cyclo[CH2CH2CH2CH2CH2CH2]* → cyclo[CH2CH2CH2CH2CH2CH]* + H* on Al/Ru-terminated RuAl(110) was studied in RPBE//rev-vdW-DF2 (remark: not checked against measurements), where its ΔEr (each adsorbed species calculated separately) equals 0.54 eV.

Within rev-vdW-DF2, C2H2* → CHC* + H* on Ir(100) (remark: not checked against measurements) is found to have a ΔEr (each adsorbed species calculated separately) of 0.21 eV.